Calculated properties

Task: estimate the PBEsol result for Heusler Cu2ZrAl (Fm-3m) (remark: not checked against measurements).
Answer: electron-phonon mass enhancement parameter λ 0.379, transport electron-phonon coupling constant λtr 0.446 and ω_log 12.1 meV

Q: What does r2SCAN give for NbPd2 (Immm) (remark: not checked against measurements)?
A: The electron-phonon mass enhancement parameter λ is 0.399, the electron–phonon transport coupling parameter λtr for current along a is 0.514, the transport electron-phonon coupling constant λtr along b is 0.363, the λtr along the c axis is 0.378 and the ω_log is 16.2 meV.

Q: What does PBEsol give for L12 Al3Lu (Pm-3m) (remark: not checked against measurements)?
A: The electron-phonon mass enhancement parameter λ is 0.262, the transport electron-phonon coupling constant λtr is 0.264 and the ω_log is 22.7 meV.

Task: estimate the RPBE result for CsCl-type MgAu (remark: not checked against measurements).
Answer: electron-phonon mass enhancement parameter λ 0.386, transport electron-phonon coupling constant λtr 0.401 and ω_log 7.96 meV

Task: estimate the PBEsol result for LiAg2Al (Fm-3m) (remark: not checked against measurements).
Answer: electron-phonon mass enhancement parameter λ 0.282, transport electron-phonon coupling constant λtr 0.295 and ω_log 15.4 meV

Task: estimate the r2SCAN result for C15 Al2Ca (Fd-3m) (remark: not checked against measurements).
Answer: electron-phonon mass enhancement parameter λ 0.338, transport electron-phonon coupling constant λtr 0.331 and ω_log 24.6 meV

Task: estimate the r2SCAN result for LiNi2Si (Fm-3m) (remark: not checked against measurements).
Answer: electron-phonon mass enhancement parameter λ 0.286, transport electron-phonon coupling constant λtr 0.313 and ω_log 19.5 meV

Q: What does r²SCAN + spin-orbit coupling give for Ni3Sb (Pmmn) (with the a axis shorter than b) (remark: not checked against measurements)?
A: The electron-phonon mass enhancement parameter λ is 0.228, the electron–phonon transport coupling parameter λtr for current along a is 0.266, the transport electron-phonon coupling constant λtr along b is 0.245, the λtr along the c axis is 0.259 and the ω_log is 16.3 meV.

Task: estimate the RPBE result for alpha-calcium (remark: not checked against measurements).
Answer: electron-phonon mass enhancement parameter λ 0.129, transport electron-phonon coupling constant λtr 0.116 and ω_log 12.3 meV

Task: estimate the r2SCAN result for NiSi2 (Fm-3m) (remark: not checked against measurements).
Answer: electron-phonon mass enhancement parameter λ 0.275, transport electron-phonon coupling constant λtr 0.313 and ω_log 19.9 meV

Task: estimate the PBEsol result for cubic titanium carbide (remark: not checked against measurements).
Answer: electron-phonon mass enhancement parameter λ 0.199, transport electron-phonon coupling constant λtr 0.217 and ω_log 50.0 meV

Q: What does RPBE give for Heusler Pd2ScAl (Fm-3m) (remark: not checked against measurements; the phonons aren't converged; the lattice has imaginary phonons at 295 K in one or more functionals)?
A: The electron-phonon mass enhancement parameter λ is 0.525, the transport electron-phonon coupling constant λtr is 0.663 and the ω_log is 8.78 meV.

Q: What does PBEsol give for Mg2Ni3Si (R-3m) (remark: not checked against measurements)?
A: The electron-phonon mass enhancement parameter λ is 0.144, the electron–phonon transport coupling parameter λtr for current along a is 0.157, the λtr along the c axis is 0.164 and the ω_log is 23.0 meV.

Task: estimate the PBEsol result for MgIn (P4/mmm) (remark: not checked against measurements).
Answer: electron-phonon mass enhancement parameter λ 0.479, electron–phonon transport coupling parameter λtr for current along a 0.407, λtr along the c axis 0.428 and ω_log 10.4 meV

Task: estimate the r²SCAN + spin-orbit coupling result for Pd5AgP (P4/mmm) (remark: not checked against measurements).
Answer: electron-phonon mass enhancement parameter λ 0.206, electron–phonon transport coupling parameter λtr for current along a 0.209, λtr along the c axis 0.223 and ω_log 14.5 meV

Q: What does RPBE give for YMgCu4 (F-43m) (remark: not checked against measurements)?
A: The electron-phonon mass enhancement parameter λ is 0.249, the transport electron-phonon coupling constant λtr is 0.247 and the ω_log is 14.7 meV.

Task: estimate the RPBE result for fluorite-type CoSi2 (Fm-3m) (remark: not checked against measurements).
Answer: electron-phonon mass enhancement parameter λ 0.412, transport electron-phonon coupling constant λtr 0.395 and ω_log 24.6 meV

Q: What does r2SCAN give for BaAg5 (P6/mmm) (remark: not checked against measurements)?
A: The electron-phonon mass enhancement parameter λ is 0.729, the electron–phonon transport coupling parameter λtr for current along a is 0.911, the λtr along the c axis is 0.966 and the ω_log is 7.31 meV.

Q: What does RPBE give for Pt7Cu (Fm-3m) (remark: not checked against measurements)?
A: The electron-phonon mass enhancement parameter λ is 0.430, the transport electron-phonon coupling constant λtr is 0.438 and the ω_log is 10.8 meV.